First-principles data

We ran DFT-PBEsol on NbRuRhCu (space group Pmmm) (cell parameters taken from NbRuNiCu) (remark: without LO-TO splitting) and found that its highest zone-center phonon frequency is 268 cm-1.

When TaCo₂B₄ (space group Immm) is calculated with DFT-HSE06, the lowest optical phonon at the zone centre (negative if imaginary) is 174.9 cm⁻¹.

We ran MS0 on V3AlC2 (space group P63/mmc) and found that its formation energy is -0.53 eV/atom.

We ran PET-OMat-S (machine-learned potential) on Mo₂GaC (space group R3m) and found that its volume is 13.4 Å³/atom.

When Sn₄Si₃C (space group P3m1) (ε_biax = +2.25% in the (0001) plane, all other strains zero) is calculated with GAM, the density of states within about 0.2 eV of the Fermi level is 0.088 states/eV per atom, the energy relative to the unstrained cell is 10.50 meV/atom and the mean in-plane stress, positive in tension is 3.032 GPa.

When H₂HgNCl (space group Pmma) ([010] axis strained by +1%, remaining dimensions unchanged) is calculated with r2SCAN+rVV10, the energy relative to the unstrained cell is 0.138 meV/atom and the uniaxial stress, positive in tension is 0.464 GPa.

When zirconium ditelluride (space group R-3m) (uniaxial [11-20] strain of +1.2%) is calculated with rVV10, the lowest optical phonon at the zone centre (negative if imaginary) is 93.04 cm⁻¹.

When ordered InAs₀.₂₅Sb₀.₇₅ (space group P-4m2) is calculated with TM, the formation energy is -0.05 eV/atom.

We ran EAM (force field) on Fe₆CoNi₃ (space group Amm2) (remark: doubtful: the cell and its end members may not have kept one structure) and found that its energy of mixing from Fe3Co2 and Fe3Ni2 in the Fmmm structure is 13.82 meV/atom.

When LaFe₂Si (space group R-3m) is calculated with DFT-r2SCAN, the density is 6.153 g/cm³, the mean distance to the nearest neighbour is 2.509 Å, the lattice constant a is 4.101 Å, the lattice constant c is 15.49 Å and the mean distance from the Fe site to its 6 nearest neighbours is 2.413 Å.

We ran OFR2 on Y₂Au₂SO₃ (space group Pm) (remark: doubtful: it includes the strain energy of another functional's geometry) and found that its energy of mixing from YAuO2 and YAuS2 in the R-3m structure is 81.07 meV/atom.

We ran r2SCAN+rVV10 on Ti2PtS2Se4 (space group P3m1) (on the lattice of Sn2PtS2Se4) (remark: doubtful: the gap is so narrow that the bands may be crossed or inverted) and found that its theoretical smallest direct gap is 0.148 eV.

We ran PET-OMat-S (machine-learned potential) on Hf2MoAu (space group P4/mmm) (remark: without LO-TO splitting) and found that its highest zone-center phonon frequency is 193 cm-1.

We ran HISS on SrMg₅ (space group P6/mmm) and found that its volume is 28.2 Å³/atom.

When Li3Sc3Ag3Al2Ga (space group Imm2) is calculated with PET-MAD-S 1.6 (machine-learned potential), the volume is 17.0 Å³/atom.

We ran DFT-r2SCAN on MoWB (space group Cmcm) (cell parameters taken from NbWB) (remark: doubtful) and found that its Drude plasma energy (mean over directions) is 5.350 eV.